IrCl2⁺ + OH⁻ channel in the electron-impact ion-pair dissociation of gas-phase IrCl2(OH) | B2GP-PLYP-D3(BJ)//ωB97X-D3(BJ) (remark: not checked against measurements; a ground state's spin is unsure) | 0 K thermochemical threshold energy: 10.84 eV
gas-phase dissociative electron attachment e⁻ + Hacnac → CH3NHC(CH2)CHC(O)CH3⁻ + H, parent molecule: 4-methylamino-3-penten-2-one | B2GP-PLYP-D3(BJ)//ωB97X-D3(BJ) (remark: not checked against measurements) | 0 K thermochemical threshold energy: 2.01 eV
the gas-phase dissociative electron attachment e⁻ + MgCpH → MgH + Cp⁻ | r2SCAN-D4//ωB97X-D3(BJ) (remark: not checked against measurements) | 0 K thermochemical threshold energy: 1.82 eV
dissociative electron capture by gaseous RhOI to give RhI⁻ and atomic oxygen | CCSD(T)//ωB97X-D3(BJ) (remark: not checked against measurements; some of this molecule's thresholds have a large triples correction; spin-contaminated) | 0 K thermochemical threshold energy: 2.19 eV
dissociative electron capture by gaseous GaHI2 to give GaI2⁻ and atomic hydrogen | CCSD(T)//ωB97X-D3(BJ) (remark: not checked against measurements) | 0 K thermochemical threshold energy: -0.11 eV
IrH2Cl⁺ formation from gas-phase IrH2Cl2 (e⁻ + IrH2Cl2 → IrH2Cl⁺ + Cl + 2e⁻) | r2SCAN-D4//ωB97X-D3(BJ) (remark: not checked against measurements) | 0 K thermochemical threshold energy: 12.64 eV
Ti(OH)3⁺ formation from gas-phase TiCl(OH)3 (e⁻ + TiCl(OH)3 → Ti(OH)3⁺ + Cl + 2e⁻) | CCSD(T)//ωB97X-D3(BJ) (remark: not checked against measurements; some of this molecule's thresholds have a large triples correction) | 0 K thermochemical threshold energy: 11.62 eV
gas-phase dissociative ionization e⁻ + In(allyl)2 → In(allyl)⁺ + allyl + 2 e⁻ | CCSD(T)//ωB97X-D3(BJ) (remark: not checked against measurements) | 0 K thermochemical threshold energy: 7.25 eV
gas-phase dissociative electron attachment e⁻ + YCl2(OMe) → YCl2 + OCH3⁻ | B2GP-PLYP-D3(BJ)//ωB97X-D3(BJ) (remark: not checked against measurements) | 0 K thermochemical threshold energy: 3.55 eV
MgCl + F⁻ channel of DEA to gaseous MgFCl | B2GP-PLYP-D3(BJ)//ωB97X-D3(BJ) (remark: not checked against measurements) | 0 K thermochemical threshold energy: 2.56 eV
gas-phase dissociative ionization e⁻ + HNsBu2 → CH3CH2CH(CH3)NH + CH3CHCH2CH3⁺ + 2 e⁻, parent molecule: di-sec-butylamine | r2SCAN-D4//ωB97X-D3(BJ) | 0 K thermochemical threshold energy: 10.26 eV
the gas-phase dissociative ionization e⁻ + C5F12 → CF3CFCF2CF2CF3 + F⁺ + 2 e⁻, parent molecule: perfluoropentane | B2GP-PLYP-D3(BJ)//ωB97X-D3(BJ) (remark: this method's mean absolute error is over its lab check's limit) | 0 K thermochemical threshold energy: 22.17 eV
gas-phase DEA pathway from BF2(NH2) to the fragment anion NH2⁻ and its neutral counterpart BF2 | PBE0-D3(BJ)//ωB97X-D3(BJ) (remark: not checked against measurements) | 0 K thermochemical threshold energy: 5.15 eV
gas-phase ion-pair formation e⁻ + ZnCl(NEtMe) → Zn(NEtMe)⁺ + Cl⁻ + e⁻ | CCSD(T)//ωB97X-D3(BJ) (remark: not checked against measurements) | 0 K thermochemical threshold energy: 8.47 eV
gas-phase dissociative electron attachment e⁻ + SiCpMe → SiCp + CH3⁻ | ωB97M-V//ωB97X-D3(BJ) (remark: not checked against measurements) | 0 K thermochemical threshold energy: 2.96 eV
the gas-phase dissociative ionization e⁻ + CHF2CF2 → CHF2 + CF2⁺ + 2 e⁻, parent molecule: 1,1,2,2-tetrafluoroethyl radical | r2SCAN-D4//ωB97X-D3(BJ) (remark: not checked against measurements) | 0 K thermochemical threshold energy: 13.49 eV
BaF⁺ formation from gas-phase BaF2 (e⁻ + BaF2 → BaF⁺ + F + 2e⁻) | r2SCAN-D4//ωB97X-D3(BJ) (remark: not checked against measurements) | 0 K thermochemical threshold energy: 10.76 eV
gas-phase dissociative ionization e⁻ + AlHEt2 → AlHEt⁺ + C2H5 + 2 e⁻ | ωB97M-V//ωB97X-D3(BJ) (remark: not checked against measurements) | 0 K thermochemical threshold energy: 9.71 eV
gas-phase ion-pair formation e⁻ + MoO2Cl2(OMe2) → MoOCl2(OMe2)⁺ + O⁻ + e⁻ | PBE0-D3(BJ)//ωB97X-D3(BJ) (remark: not checked against measurements) | 0 K thermochemical threshold energy: 11.48 eV
gas-phase dissociative ionization e⁻ + AlMe3(thf) → AlMe3⁺ + THF + 2 e⁻, thf: tetrahydrofuran | ωB97M-V//ωB97X-D3(BJ) (remark: not checked against measurements) | 0 K thermochemical threshold energy: 9.87 eV
gas-phase dissociative electron attachment e⁻ + AlH(SiMe3) → AlH⁻ + SiMe3 | B2GP-PLYP-D3(BJ)//ωB97X-D3(BJ) (remark: not checked against measurements) | 0 K thermochemical threshold energy: 1.42 eV
electron-induced heterolytic cleavage CH2FCH=CH2 → CH2FCCH2⁺ + H⁻ in the gas phase, parent molecule: 3-fluoropropene | ωB97M-V//ωB97X-D3(BJ) (remark: not checked against measurements) | 0 K thermochemical threshold energy: 11.79 eV
ReH3⁺ formation from gas-phase ReH4 (e⁻ + ReH4 → ReH3⁺ + H + 2e⁻) | B2GP-PLYP-D3(BJ)//ωB97X-D3(BJ) (remark: not checked against measurements) | 0 K thermochemical threshold energy: 10.44 eV
gas-phase dissociative ionization e⁻ + BCl(OtBu) → BCl + OtBu⁺ (rearranged) + 2 e⁻ | ωB97M-V//ωB97X-D3(BJ) (remark: not checked against measurements) | 0 K thermochemical threshold energy: 9.94 eV